Calculated properties

compound & space group & case & theory & remark & result \\
\hline
SiCl$_4$(a) → SiCl$_3$(a) + Cl(a) on Ti$_5$Si$_3$(0001)-Si/Ti & - & - & RPBE//rev-vdW-DF2 & the program warned about an electronic state; the barrier may be too low, as DFT didn't follow the whole path & activation energy (E$_a$) relative to the adsorbed reactant state 0.00 eV; E$_{TS}$ relative to the gas-phase reactant -0.93 eV \\
an Al vacancy near the interface of pseudomorphic Al0.5Ga0.5N on GaN(0001) & - & 1.0 Å into the Al0.5Ga0.5N from interface 2, the N face, (000-1), of GaN against Al0.5Ga0.5N, at a site bonded to 4 N & HSE & one site in one model; the defect moves or rebonds away from this site; not converged with the cell's size; this method missed its lab check & effective electron correlation energy, U_eff, of the defect in charge state +3 1.01 eV \\
excess Ag atom in non-crystalline Si$_4$O$_5$N$_2$ & - & q = +1 e, averaged over the simulation cells & r²SCAN & not checked against measurements; a learned potential made the glass & barrier to diffuse 10 Å from its lowest-energy site 0.94 eV \\
sapphire (Al$_2$O$_3$) & - & Br on the O site, charge state +1 & PBEsol (partly with r²SCAN force constants) + T-matrix & not checked against measurements; the defect's scattering is probably a little low; a charged defect's resonance can depend on the cell's size & frequency of the lowest phonon-scattering resonance, sharp or broad, determined from scattering phase shifts 3.8 THz \\
reaction Rh(MeCp)(chd)* → Rh(cyclo[C(CH2)CHCHCHCH])(chd)* + H* on Rh(211) precovered with 11.2 H per nm² & - & 1.78 nm² cell, chd: 1,3-cyclohexadiene & harmonic transition-state theory on optB88-vdW//rev-vdW-DF2 & the same calculation in rev-vdW-DF2 missed its lab check on clean surfaces' barriers; the saddle has no imaginary mode on a rigid slab; may be too fast, as any rise to the separated fragments isn't counted & common logarithm of the reaction probability per surface collision from the gas phase at 300 °C, layer blocking not included 0.0 \\
zinc-blende GaAs & F-43m & Si on As's site next to a vacancy of As, charge -1, spin 1/2, about C1 symmetry, nucleus: Ga with 3 As at 2.50 to 2.62 Å and 1 Ga at 2.90 Å, 3.58 Å from the atom with the most spin & r²SCAN on HSE06 geometries & this charge is never the stable one; rough, as it's sensitive to the k-mesh; the isotropic part lacks core polarization; in a test radical the isotropic part was over 25% off the all-electron value & gallium-69 contact hyperfine constant 236 MHz; b(⁶⁹Ga) (axial hf term, A∥ = a + 2b) 9.12 MHz \\
clean Ag(111) & - & ordered monolayer of the phosphonic acid C6H7O3P (R-PO(OH)2 → RPO3H* + ½ H2, R = phenyl), molecules packed at 3.97 per nm², 2 to a cell & rev-vdW-DF2 & this kind of calculation missed its lab check & monolayer thickness (top atom of the uncoated surface to top atom of the molecules, excluding H) 6.9 Å \\
the gas-phase ligand exchange InH2(CH3) + BH3 → InH3 + BH2CH3 & - & - & ωB97X-D3(BJ) & - & molar reaction entropy Δ$_r$S at T = 298 K and p = 1 bar -4.5 J/(mol K); ZPE contribution to the enthalpy of reaction -0.6 kJ mol⁻¹ \\
all-amorphous Al$_2$O$_3$-on-In$_3$GaZn$_2$O$_8$ stack & - & O atom (bonded to 1 H at 0.98 Å, 1 Zn at 2.00 Å and 2 In at 2.11 to 2.50 Å; bonded to the added H; 6.6 Å into the amorphous In3GaZn2O8 from the other interface) at W on In's site with added H (charge +4; 7.1 Å into the amorphous In3GaZn2O8 from the interface) in a stack & r²SCAN ΔSCF on HSE06 geometries & atoms' shifts narrowly missed their lab check; one small model of the interface; includes a wider rearrangement of the stack & O 1s core-electron binding energy shift (ΔCEBE), zeroed at the interior average of the amorphous In$_3$GaZn$_2$O$_8$ film without the defect 2.56 eV \\
m-O$_2$Zr & - & C on the O site complexed with Al on the Zr site, charge +2, spin 1/2, on the O site with 3 Zr at a mean 2.09 Å, about C1 symmetry, nucleus: Zr with 7 O at 2.03 to 2.36 Å, 3.41 Å from the atom with the most spin & HSE & the isotropic part lacks core polarization & ⁹¹Zr dipolar hyperfine term T (A∥ = a$_{iso}$ + 2T) -1.05 MHz \\
amorphous indium-gallium oxide (1:1 In:Ga) & - & Ga atom (bonded to 4 O; 3.81 Å from the defect) at an O vacancy holding one H (charge -1; as H on metal; the missing O was bonded to 1 In and 2 Ga; nearest metals Ga at 1.7 Å, In at 2.0 Å, Ga at 3.0 Å, Ga at 3.5 Å and Ga at 3.5 Å) & r²SCAN & not checked against measurements; a learned potential made the glass; it may ionize in a larger cell; metals trap two of the electrons, and in HSE06 such forms are almost never as stable as charge +1; includes a lasting rearrangement of the glass; without the cell's charged background, about 0.2 eV higher per unit of positive charge; with the core hole its sign may differ & initial-state chemical shift of the Ga 1s binding energy from its mean in the defect-free film 0.05 eV; ΔE$_B$(Ga 1s, initial state) with respect to the same site in the defect-free cell 0.04 eV \\
CTa & Fm-3m, No. 225 & K impurity, chemical potentials bounded by the elemental phases or spontaneous vacancy formation, competing compounds not considered & optB86b-vdW on r²SCAN geometries & the same calculation in r2SCAN missed its lab check & Ta-rich equilibrium activation enthalpy of diffusion via V_Ta, with its most stable site as the zero of energy 8.55 eV; equilibrium E$_a$ for Ta-vacancy-assisted diffusion from the ground-state site, C-rich 7.95 eV \\